DFT results

crystal	symmetry	system	functional	remark	result
HfSnO4	Pnc2, No. 30	-	r2SCAN	-	formation energy -2.88 eV atom⁻¹
Pb5SSe2Te2(010) surface	C2/m, No. 12	6.6 Å thick film	HSEsol	-	ionisation energy 4.56 eV
Mg2TeSO8	P-4m2, No. 115	-	r2SCAN	-	D_calc 2.051 g cm⁻³; mean nearest-neighbour distance 1.672 Å; mean bond length at the S site for 4-fold coordination 1.465 Å; mean bond length at the Te site for 4-fold coordination 1.789 Å
IrPd5	P-6m2, No. 187	-	PET-MAD-S 1.6 (machine-learned potential)	-	V/N 14.8 A^3/atom
NbTi5C6	P2/m	neutral C vacancy (site 2 of 4), 24-atom cell, from the pure elements	TM	doubtful: it includes the strain energy of another functional's geometry	E_form 1.10 eV
Ba2MgAu	P4/mmm, No. 123	-	PET-OMat-S (machine-learned potential)	-	V/N 36.9 A^3/atom
WTiSi2C4	P3m1, No. 156	-	HSE06	-	calculated band gap 0.00 eV
HfZr3Ti4Pd4	I4mm, No. 107	-	r2SCAN	-	D_calc 8.254 g cm⁻³; mean nearest-neighbour distance 2.811 Å; lattice parameter a 4.501 Å; length of lattice vector c 21.24 Å; mean bond length at the Zr site for 14-fold coordination 3.095 Å; mean bond length at the Hf site for 14-fold coordination 3.075 Å
CoNi2AuN	P2/m, No. 10	O_N, 1 in every 6 substituted	PBEsol	-	N(E) within ~0.4 eV of E_F 1.125 states/eV per atom; spin polarisation in the vicinity of the Fermi level -46.18 %; total magnetic moment per cell 11.4 Bohr magnetons; largest local magnetic moment (spin contribution) 1.379 Bohr magnetons
Sr2PtAl	R3m, No. 160	-	MACE-MPA-0 (machine-learned potential)	-	V/N 34.0 A^3/atom
Co2PdNi4(11-20) surface	R-3m, No. 166	5.0 Å thick film	PBEsol	-	WF 4.57 eV
CrMoCN	P-3m1, No. 164	-	PET-OMat-S (machine-learned potential)	-	lowest zone-center optical phonon frequency (negative if imaginary) 129.2 cm⁻¹